formula	symmetry	functional	distance to the next valence band [eV]
Cs2B12Cl12	Fm-3	r2SCAN+rVV10	0.00
triclinic C16H10HgN4O2	P-1, No. 2	r2SCAN+rVV10	0.05
monoclinic Cs3NaAg2As2	Pm, No. 6	r2SCAN+rVV10	0.13
monoclinic C7H7ClCuNO2	P21/c, No. 14	r2SCAN+rVV10	0.00
TlPaTiO5	C2/c	r²SCAN	0.33
monoclinic LiLuW2O8	P2/c, No. 13	r²SCAN	0.00
orthorhombic LaInO3	Pnma	r²SCAN	0.00
triclinic C12H28N4O2P2	P-1, No. 2	r2SCAN+rVV10	0.14
triclinic CdCl6	P-1, No. 2	r2SCAN+rVV10	0.02
monoclinic GeSeF	C2/m, No. 12	r2SCAN+rVV10	1.64
monoclinic Rb2TlGaBr4	P2/m, No. 10	r2SCAN+rVV10	0.13
Ba2CaO3	P-3m1	r²SCAN	0.06